{"compound": "second transition state of attack by aqueous HF with H3O⁺ on the GeO model cluster Ge(OH)-OGeOH (Ge–O cleavage pathway)", "system": "3 further explicit waters, etchant at 1 mol/L, its parts already together, associative path; at this point: Ge-F forms, Ge-O breaks and H transfer", "method": "ωB97M-V/SMD//B3LYP-D4", "WBI(Ge–O_leaving)": 0.81, "central Ge atomic charge (IAO) [e]": 0.90, "q_IAO(leaving O) [e]": -0.91, "Wiberg bond order of the Ge–F bond being formed": 0.24}